compound; case; functional; remark; core-level C 1s binding-energy shift (relative to C bonded to 2 H, C and Al in gaseous Al(iBu)3) [eV]
low-cristobalite SiO₂ (101) facet terminated by single silanols at 4.9/nm²; "C atom (bonded to 2 H, C and Al; C-C 1.54 Å, C-Al 2.00 Å; one of 2 alike) of intact adsorbed Al(iBu)3, surface coverage 0.61 nm⁻²"; PBEsol ΔSCF on r²SCAN+rVV10 geometries; not checked against measurements; -0.65